DFT results

silicon (001) (clean, 2x1 reconstruction), band of the symmetric Si-Cl stretch of Cl bonded to Si (mixed with the motion of the slab's own bonds; Si-Si stretch of Si bonded to three Cl and Si; the lower in wavenumber of 2 such; one mode per cell) at the reacting site after the step SiHCl3(g) → SiCl3* + H* (at the two atoms of one dimer (bare Si and bare Si)), cell area 2.4 nm² / rev-vdW-DF2 (remark: not checked against measurements; the product may have lower forms; less sure, as it couples to atoms that were held) / infrared intensity per cell for polarization perpendicular to the surface: 4.5 km/mol
β-Si3N4(0001) (NH2: 6.0 nm⁻², NH: 6.0 nm⁻²), band of the rock of CH2 bonded to two C (mixed with the rock of CH3 bonded to C; one mode per cell) at the reacting site after the step N-H* + Ru(EtCp)(dmpd) → N-Ru(EtCp)* + Hdmpd (dmpd = 2,4-dimethylpentadienyl), cell area 1.5 nm² / rev-vdW-DF2 (remark: not checked against measurements; the product may have lower forms) / infrared intensity per cell for polarization perpendicular to the surface: 3.8 km/mol
SiO2(101) (α-cristobalite, 4.9 single silanols/nm²), band of the bend of OH bonded to Si (mixed with the Si-O stretch of OH bonded to Si; motion of the slab's own bonds; the lower in wavenumber of 2 such; one mode per cell), cell area 1.6 nm² / HSE06-D3(BJ) (remark: not checked against measurements) / infrared intensity per cell for polarization perpendicular to the surface: 780 km/mol
pristine α-Al2O3(0001), band of the symmetric Mo-F stretch of F bonded to Mo (mixed with the Al-O stretch of O bonded to three Al and Mo; one mode per cell) at the reacting site after the step MoF6 → MoF5* + F*, cell area 1.4 nm² / rev-vdW-DF2 (remark: not checked against measurements; the product may have lower forms; less sure, as it couples to atoms that were held) / infrared intensity per cell for polarization perpendicular to the surface: 0.1 km/mol
amorphous InGaZnO4 with 6.9 OH/nm², band of the antisymmetric C-H stretch of CH3 bonded to Si (6 modes per cell) at the reacting site after the step O-H* + SiMe3(NMe2) → O-SiMe3* + HNMe2, cell area 1.2 nm² / rev-vdW-DF2 (remark: not checked against measurements; one small patch, and a learned potential made the glass; the product may have lower forms) / infrared intensity per cell for polarization perpendicular to the surface: 13 km/mol